First-principles data

[PBEsol] H-terminated Si(100)-(2×1) (one H per dimer atom), band of the bend of CH bonded to two C and Hf (mixed with the C-C stretch of CH bonded to two C and Hf; the 4th highest in wavenumber of 6 such; 2 modes per cell) at the reacting site after the step Si-H* + HfCp(NMe2)3 → Si-Hf(C5H5)(NMe2)2* + HNMe2, in-plane cell area of 1.2 nm² (remark: not checked against measurements; the product may have lower forms; rough, from few k-points): integrated IR absorption intensity per cell, summed over both in-plane polarisations = 39 km/mol
[r2SCAN+rVV10] α-cristobalite SiO2(101) with 4.9 single silanols per nm², band of the O-H stretch of hydrogen-bonded OH bonded to Si (the higher in wavenumber of 2 such; one mode per cell) at the reacting site after the step O-SiH3* + H2O → O-SiH2(OH)* + H2 (earlier: SiH3(NiPr2) binds at O-H and loses NiPr2 as HNiPr2), 1.6 nm² cell (remark: not checked against measurements; the product may have lower forms): out-of-plane IR intensity per cell = 66 km/mol